First-principles data

At the r2SCAN+rVV10 level, Cs3LaBi2S6 in C2/m shows an average Bader volume per Cs atom of 36.5 Å³, an average Bader volume per La atom of 21.6 Å³, an average Bader volume per Bi atom of 22.6 Å³ and an average Bader volume per S atom of 32.3 Å³. According to DFT (r2SCAN), PdPtCuSn in F-43m has an average Bader volume per Pd atom of 16.3 Å³, an average Bader volume per Pt atom of 19.5 Å³, an average Bader volume per Cu atom of 11.4 Å³ and an average Bader volume per Sn atom of 14.8 Å³. According to DFT (r2SCAN), TmCd<sub>3</sub> in Cmcm has an average Bader volume per Tm atom of 17.8 Å³ and an average Bader volume per Cd atom of 24.3 Å³. At the DFT (r2SCAN) level, Li2Mn2As2H in I4/mmm shows an average Bader volume per Li atom of 3.8 Å³, an average Bader volume per Mn atom of 11.6 Å³, an average Bader volume per As atom of 32.4 Å³ and an average Bader volume per H atom of 6.2 Å³. According to r2SCAN+rVV10, Fr2PoBr6 in Fm-3m has an average Bader volume per Fr atom of 42.5 Å³, an average Bader volume per Po atom of 20.5 Å³ and an average Bader volume per Br atom of 38.5 Å³. According to DFT (r2SCAN), MnPt<sub>6</sub>Au in P4/mmm has an average Bader volume per Mn atom of 9.4 Å³, an average Bader volume per Pt atom of 16.3 Å³ and an average Bader volume per Au atom of 15.6 Å³. According to DFT (r2SCAN), MgTaRuRh in F-43m has an average Bader volume per Mg atom of 4.9 Å³, an average Bader volume per Ta atom of 13.9 Å³, an average Bader volume per Ru atom of 20.8 Å³ and an average Bader volume per Rh atom of 20.7 Å³. At the DFT (r2SCAN) level, MgRh2Al2 in P4/mbm shows an average Bader volume per Mg atom of 6.0 Å³, an average Bader volume per Rh atom of 27.0 Å³ and an average Bader volume per Al atom of 6.8 Å³.